Computed values

Ba-Rh-Pd compound Ba2RhPd (R3m), [1-100] axis strained uniaxially by +1.5% by PET-OMAD-S (machine-learned potential) (remark: without LO-TO splitting) => top optical phonon 183 cm-1
Ir-Rh-Ag-Ga compound IrRhAgGa (F-43m) by r2SCAN => energy of formation -0.01 eV/atom
PNO (P-4) by LAK (remark: doubtful: it includes the strain energy of another functional's geometry) => energy relative to the I212121 structure 110.2 meV/atom
barium gallium niobium oxide Ba2GaNbO6 (Fm-3m), biaxially strained by -1.5% in the (111) plane by PBEsol => lowest optical phonon at the zone centre (negative if imaginary) 123.8 cm⁻¹, mean electronic relative permittivity 5.131, long-wavelength refractive index (mean over directions) 2.265, birefringence (extraordinary less ordinary index) 0.012